Calculated properties

The (1 1 0) surface of Y6GaAl2 in Immm (2 Ga termination above Y) was studied in r²SCAN, where its work function equals 3.74 eV.
The (1 0 0) surface of SrPt2 in Fd-3m (half a plane of Pt termination above Sr) was studied in r²SCAN, where its work function equals 3.24 eV.
Within r²SCAN, the (1 1 1) surface of NbSi in Cmcm (Si termination above Nb) is found to have a work function of 4.45 eV.
The (0001) surface of BaCuSb in P63/mmc (ending in half a plane of Ba over CuSb) was studied in r²SCAN+rVV10, where its work function equals 1.61 eV.
Within r²SCAN, the (110) surface of GeSi64 in P-43m (ending in half a plane of Si over 16 Si and 16 Si) is found to have a work function of 5.14 eV.
The (1 3 0) surface of ScPt2Si in Cmcm (Si termination above Sc) was studied in r²SCAN, where its work function equals 4.38 eV.
Within r²SCAN, the (0001) surface of Ba3Mn2WO9 in P-3m1 (half a plane of Mn termination above Ba) is found to have a work function of 2.64 eV.
Within r²SCAN, the (0001) surface of Y8SiSe4S3 in R-3m (half a plane of Se termination above 4 Y) is found to have a work function of 4.51 eV.
Within r²SCAN+rVV10, the (1 0 1) surface of Y6RhTe2 in Pnma (Y termination above half a plane of Y, Rh, Y, Te and Y) is found to have a work function of 3.19 eV.
The (201) surface of Ca3Ga4Ge2 in C2/m (ending in 3 Ca over Ga) was studied in r²SCAN, where its work function equals 3.24 eV.
The (0 0 1) surface of LaNiSn2 in Cmcm (LaNiSn2 termination above LaNiSn2) was studied in r²SCAN, where its work function equals 3.99 eV.
The (100) surface of YCu2Sn2 in P4/nmm (ending in YCu2Sn2 over YCu2Sn2) was studied in r²SCAN, where its work function equals 4.25 eV.
Within r²SCAN, the (100) surface of La2W2Si2C in C2/m (ending in La over C) is found to have a work function of 2.08 eV.
Within r²SCAN, the (0001) surface of Ti2AlC in R3m (Al termination above Ti) is found to have a work function of 4.24 eV.
The (111) surface of MgPdAgGa in F-43m (ending in Mg over Pd) was studied in r²SCAN, where its work function equals 3.34 eV.
Within r²SCAN, the (0 1 0) surface of SrCaCuSi3 in Fmmm (SrCa termination above CuSi3) is found to have a work function of 3.35 eV.